Computed values

bare Cu(111), reacted GeBr4 (split into Br2Ge (on Cu) and 2 × Br (on Cu)), coverage 1.14 per nm²; r2SCAN on r2SCAN+rVV10 geometries (remark: other products may be lower); work function (WF) of the surface with the adsorbed species 4.81 eV
bare Ru(0001), intact adsorbed 1,2,4-triazole, coverage 0.99 per nm²; r2SCAN on r2SCAN+rVV10 geometries; work function (WF) of the surface with the adsorbed species 4.23 eV
Mo(110)-(2×1)-O (θ = 1/2, 3-fold hollow sites), intact adsorbed RuCpEt(CO)2, coverage 0.89 per nm²; r2SCAN on r2SCAN+rVV10 geometries; work function (WF) of the surface with the adsorbed species 4.13 eV
clean (100) surface of TiN, intact adsorbed tricarbonyl(2,3-dimethylbutadiene)ruthenium, coverage 0.86 per nm²; r2SCAN on r2SCAN+rVV10 geometries; work function (WF) of the surface with the adsorbed species 3.24 eV
bare NiSi(010), in the setting Pnma, whose b is the shortest axis, intact adsorbed AlMe3, coverage 0.89 per nm²; r2SCAN on r2SCAN+rVV10 geometries (remark: the thin slab distorts; the surface is metastable, as it has a lower form; at best metastable, as a reacted form is lower); work function (WF) of the surface with the adsorbed species 4.34 eV
clean (110) surface of RuAl, intact adsorbed AlMe2Cl, coverage 1.00 per nm²; r2SCAN on r2SCAN+rVV10 geometries (remark: at best metastable, as a reacted form is lower); work function (WF) of the surface with the adsorbed species 4.62 eV
pristine Rh(111), reacted Co(CO)3(NO) (split into C2CoNO3 (on Rh) and CO (on Rh)), coverage 1.01 per nm²; r2SCAN on r2SCAN+rVV10 geometries (remark: other products may be lower); work function (WF) of the surface with the adsorbed species 5.70 eV
pristine Ir(111), reacted TiI4 (split into I2Ti (on Ir) and 2 × I (on Ir)), coverage 0.98 per nm²; r2SCAN on r2SCAN+rVV10 geometries (remark: other products may be lower); work function (WF) of the surface with the adsorbed species 4.41 eV
clean C54-TiSi2(001), intact adsorbed MoF6, coverage 0.64 per nm²; r2SCAN on r2SCAN+rVV10 geometries (remark: the thin slab distorts; the surface is metastable, as it has a lower form; partly dissociated, with a bond stretched by over 18%; at best metastable, as a reacted form is lower; a bond of the surface opens); work function (WF) of the surface with the adsorbed species 4.85 eV
clean Si-Co-Si trilayer-terminated CoSi2(111), intact adsorbed N2, coverage 0.91 per nm²; r2SCAN on r2SCAN+rVV10 geometries; work function (WF) of the surface with the adsorbed species 5.29 eV
clean (110) surface of NiAl, reacted Cr(CO)6 (split into C5CrO5 (on Al and Ni) and CO (on Ni)), coverage 1.08 per nm²; r2SCAN on r2SCAN+rVV10 geometries (remark: other products may be lower); work function (WF) of the surface with the adsorbed species 5.45 eV